Q: What does hybrid DFT (HSE06) give for CaAu4Sb (space group F-43m)?
A: The formation energy is -0.40 eV per atom.